tetragonal Ag₂Au₅Zn₂In in P4/mbm / r2SCAN / unscreened plasma energy of free electrons: 6.47 eV / least unscreened plasma energy over polarisations: 5.96 eV / plasmonic quality −ε1/ε2 at 633 nm: 1.5 / sunlight absorbed by an opaque piece: 20 % / daylight through a 10 nm film: 28 % / width of hyperbolic range: 0.00 eV